First-principles data

Compound  Space group  System  Theory  Remark  Net spin moment of the cell [μB]  Largest spin moment on one atom [μB]
BaFe2S4 (barium iron sulfide)  P6_3, no. 173  point defect Ni_{Fe}, 1 in every 8 substituted  PBE  -  2  2.693
wurtzite BN  -  neutral point defect H_{i}, periodic cell with 36 atoms  PBE  -  1  0.586
LaOBiTe2  Cmme, no. 67  point defect As_{Te} (5-fold site), 1 in every 12 substituted  r²SCAN+D3(BJ)-ATM  -  1  0.365
GaAl5N6  R3  C substituting for N (site 4 of 4), 16.7% C  PBEsol+D3(BJ)  -  0.987  0.188
Co4GeSi3  R3, no. 146  point defect Zn_{Co} (next to 6 Co, 1 Ge and 6 Si), 1 in every 16 substituted  PBE  doubtful  0.482  0.039
HfZrO4 (hafnium zirconium oxide)  Cmmm, no. 65  point defect Cu_{Zr}, 1 in every 4 substituted  PBEsol  doubtful: the moment doesn't fit the electron count, so bands are partly filled on this k-mesh  0.843  0.314
NaZnP (sodium zinc phosphide)  P4/nmm, no. 129  neutral point defect Va_{P}, periodic cell with 24 atoms  r2SCAN  doubtful  0.480  0.033
In2SeS  P-6m2  neutral In vacancy (next to 1 In and 3 S), 32-atom cell  LDA  doubtful  0.318  0.042
spinel Al2CdSe4  -  point defect As_{Se}, x_As = 3.12%  PBEsol  -  0.978  0.145
ZrTiS4 (zirconium titanium sulfide)  P-3m1, no. 164  neutral point defect Va_{Zr}, periodic cell with 24 atoms  PBE+rVV10L  doubtful: the moment doesn't fit the electron count, so bands are partly filled on this k-mesh  2.198  0.227
Ge3Si3N8  P-6, no. 174  point defect Sb_{Ge}, 1 in every 6 substituted  HSE06  doubtful  0.000  0.000
Ca3GeS  Pnma, no. 62  point defect N_{S}, x_N = 12.5%  r2SCAN  doubtful: the moment doesn't fit the electron count, so bands are partly filled on this k-mesh  0.734  0.054
Al2InSb2As  P3m1, no. 156  neutral point defect Va_{Sb} (next to 3 Al and 1 In), periodic cell with 24 atoms  mBJ  doubtful: the moment doesn't fit the electron count, so bands are partly filled on this k-mesh  0.890  0.054
InGa2AlO6  Cm  neutral Ga vacancy (6-fold site), 30-atom cell  PW91  -  3  0.627
MoSe2 (molybdenum selenide)  -  point defect Fe_{Mo} in a sheet, x_Fe = 25%  HSE06  -  2  3.220
PbHgS2 (lead mercury sulfide)  R3m, no. 160  point defect Au_{Hg}, 1 in every 7 substituted  rev-vdW-DF2  doubtful  0.118  0.022